DFT results

Formula & Space group & Case & Functional & Result \\
\hline
marcasite-type ruthenium diantimonide & - & +1.2% biaxial strain in the (001) plane & PBE & first-shell Ru bond distance (max.) 2.694 Å; lattice strain Δd/d$_{0}$ of the (001) planes -0.589 % \\
Ru$_{2}$GeSi & P2$_{1}$ & +0.8% uniaxial strain along [001] & PBEsol & first-shell Ru bond distance (max.) 2.950 Å; mean transverse normal strain -0.287 % \\